Computed values

cubic scandium oxide, Mg incorporated on the Sc sublattice (MgSc), 24d Wyckoff site, 6-fold oxygen coordination, average distance 2.12 Å, chemical potentials equal to those of the pure elements by hybrid DFT (HSE06) (remark: a hybrid suits this metal reservoir poorly; not checked against measurements) -> formation energy ΔE$_{f}$ with the Fermi level at the center of the bandgap 3.49 eV, favored charge state for the Fermi level at the gap center -1 e, formation energy at the VBM for charge state +3 4.02 eV, formation energy at the VBM for charge state +1 4.24 eV, formation energy at the VBM for charge state -1 6.36 eV
zinc blende Ge$_{0.5}$Si$_{0.5}$, interstitial Au atom (Au$_\text{i}$), using elemental reference phases for the atomic chemical potentials by rev-vdW-DF2 with HSE06 band edges (remark: a lower state may be missing; not checked against measurements) -> formation energy ΔE$_{f}$ with the Fermi level at the center of the bandgap 2.85 eV, favored charge state for the Fermi level at the gap center 1 e
α-gallium oxide in R$\bar{3}$c, interstitial F atom (F$_\text{i}$), using elemental reference phases for the atomic chemical potentials by rev-vdW-DF2 with HSE06 band edges (remark: a lower state may be missing; not checked against measurements) -> formation energy ΔE$_{f}$ with the Fermi level at the center of the bandgap 1.55 eV, favored charge state for the Fermi level at the gap center -1 e
zinc blende aluminum arsenide, N incorporated on the As sublattice (NAs), using elemental reference phases for the atomic chemical potentials by hybrid DFT (HSE06) (remark: not checked against measurements) -> formation energy ΔE$_{f}$ with the Fermi level at the center of the bandgap 0.47 eV, favored charge state for the Fermi level at the gap center 0.00 e, formation energy at the VBM for charge state 0 0.47 eV
4H-SiC in P63mc, interstitial Zn, with the pure elements as reservoirs by hybrid DFT (HSE06) (remark: a lower state may be missing; not checked against measurements) -> formation energy ΔE$_{f}$ with the Fermi level at the center of the bandgap 6.57 eV, favored charge state for the Fermi level at the gap center 2 e, formation energy at the VBM for charge state +2 3.43 eV, formation energy at the VBM for charge state 0 8.57 eV
corundum (alumina), Zn incorporated on the Al sublattice (ZnAl), using elemental reference phases for the atomic chemical potentials by rev-vdW-DF2 with HSE06 band edges (remark: not checked against measurements) -> formation energy ΔE$_{f}$ with the Fermi level at the center of the bandgap 4.18 eV, favored charge state for the Fermi level at the gap center -1 e
monoclinic ordered Ga$_{0.125}$Al$_{0.875}$N in Cm, Ta incorporated on the Al sublattice (TaAl), ordered alloy, Wyckoff 4b, NN: 4 N, d$_{avg}$ = 1.89 Å, Δμ$_{i}$ = 0 vs. pure elements by r2SCAN with HSE06 band edges (remark: not checked against measurements) -> formation energy ΔE$_{f}$ with the Fermi level at the center of the bandgap 2.41 eV, favored charge state for the Fermi level at the gap center 2 e
rutile magnesium fluoride in P4$_{2}$/mnm, interstitial Si atom (Si$_\text{i}$), using elemental reference phases for the atomic chemical potentials by hybrid DFT (HSE06) (remark: a lower state may be missing; not checked against measurements) -> formation energy ΔE$_{f}$ with the Fermi level at the center of the bandgap 3.99 eV, favored charge state for the Fermi level at the gap center 2 e, formation energy at the VBM for charge state +4 -14.56 eV, formation energy at the VBM for charge state +2 -5.47 eV, formation energy at the VBM for charge state +1 1.12 eV, formation energy at the VBM for charge state 0 8.06 eV
GeSi3 in P-4m2, interstitial Mo, an ordered alloy, with the pure elements as reservoirs by r2SCAN with HSE06 band edges (remark: a lower state may be missing; not checked against measurements) -> formation energy ΔE$_{f}$ with the Fermi level at the center of the bandgap 2.52 eV, favored charge state for the Fermi level at the gap center 0.00 e
α-tin monoxide, Na incorporated on the Sn sublattice (NaSn), using elemental reference phases for the atomic chemical potentials by r2SCAN+rVV10 with HSE06 band edges (remark: an unsure finite-size correction; not checked against measurements) -> formation energy ΔE$_{f}$ with the Fermi level at the center of the bandgap -1.08 eV, favored charge state for the Fermi level at the gap center -1 e
diamond cubic silicon, Ru on a lattice site (RuSi), using elemental reference phases for the atomic chemical potentials by hybrid DFT (HSE06) (remark: a hybrid suits this metal reservoir poorly; not checked against measurements) -> formation energy ΔE$_{f}$ with the Fermi level at the center of the bandgap 0.91 eV, favored charge state for the Fermi level at the gap center 0.00 e, formation energy at the VBM for charge state 0 0.91 eV
zinc-blende InP in F-43m, Mg on In's site, with the pure elements as reservoirs by hybrid DFT (HSE06) (remark: not checked against measurements) -> formation energy ΔE$_{f}$ with the Fermi level at the center of the bandgap -0.13 eV, favored charge state for the Fermi level at the gap center -1 e, formation energy at the VBM for charge state -1 0.58 eV
rhombohedral ZnInGaO$_{4}$ (indium gallium zinc oxide) in R3m, Ge incorporated on the In sublattice (GeIn), using elemental reference phases for the atomic chemical potentials by r2SCAN with HSE06 band edges (remark: not checked against measurements) -> formation energy ΔE$_{f}$ with the Fermi level at the center of the bandgap -0.25 eV, favored charge state for the Fermi level at the gap center 1 e
cubic strontium titanate in Pm$\bar{3}$m, Sn incorporated on the Sr sublattice (SnSr), using elemental reference phases for the atomic chemical potentials by rev-vdW-DF2 with HSE06 band edges (remark: not checked against measurements) -> formation energy ΔE$_{f}$ with the Fermi level at the center of the bandgap 4.31 eV, favored charge state for the Fermi level at the gap center 2 e
B-tantalum pentoxide, As incorporated on the Ta sublattice (AsTa), using elemental reference phases for the atomic chemical potentials by r2SCAN with HSE06 band edges (remark: not checked against measurements) -> formation energy ΔE$_{f}$ with the Fermi level at the center of the bandgap 7.31 eV, favored charge state for the Fermi level at the gap center 0.00 e
rhombohedral ordered PbZr$_{0.5}$Ti$_{0.5}$O$_{3}$ in R3m, As incorporated on the Ti sublattice (AsTi), using elemental reference phases for the atomic chemical potentials by rev-vdW-DF2 with HSE06 band edges (remark: not checked against measurements) -> formation energy ΔE$_{f}$ with the Fermi level at the center of the bandgap 6.26 eV, favored charge state for the Fermi level at the gap center 1 e